With r2SCAN, we obtain for F1 H1 Sr1 (space group No. 216) a ρ of 3.65 g/cm³ and a cohesive energy (E_coh) of 4.09 eV per atom. With r2SCAN, we obtain for Be1 C1 N2 (space group No. 62) a ρ of 2.15 g/cm³, a signed distance to the hull of all other phases (positive above) of 8 meV per atom and a cohesive energy (E_coh) of 5.83 eV per atom. Calculations on Co3 Mn1 Ta2 (space group No. 194) with r2SCAN+rVV10 yield a ρ of 12.81 g/cm³, a signed distance to the hull of all other phases (positive above) of 124 meV per atom, a cohesive energy (E_coh) of 5.99 eV per atom and a DOS(E_F) of 1.16 per eV per atom. Calculations on KCrTeSe (space group F-43m) with r2SCAN+rVV10 yield a ρ of 4.83 g/cm³, a signed distance to the hull of all other phases (positive above) of 82 meV per atom and a cohesive energy (E_coh) of 3.36 eV per atom. Calculations on Co1 In1 Zn2 (space group No. 62) with r2SCAN yield a ρ of 8.29 g/cm³, a signed distance to the hull of all other phases (positive above) of 39 meV per atom, a cohesive energy (E_coh) of 2.53 eV per atom and a DOS(E_F) of 0.40 per eV per atom. With r2SCAN+rVV10, we obtain for Co3 Ni1 S4 (space group No. 121) a ρ of 4.49 g/cm³, a signed distance to the hull of all other phases (positive above) of 50 meV per atom, a cohesive energy (E_coh) of 4.48 eV per atom and a DOS(E_F) of 0.39 per eV per atom. Calculations on La1 Mn1 Ni2 (space group No. 166) with r2SCAN yield a ρ of 7.01 g/cm³, a signed distance to the hull of all other phases (positive above) of 28 meV per atom, a cohesive energy (E_coh) of 4.37 eV per atom and a DOS(E_F) of 0.56 per eV per atom. With r2SCAN, we obtain for Ge3 Si1 Te5 (space group No. 147) a ρ of 5.47 g/cm³, a signed distance to the hull of all other phases (positive above) of 10 meV per atom, a cohesive energy (E_coh) of 3.14 eV per atom and a DOS(E_F) of 0.20 per eV per atom.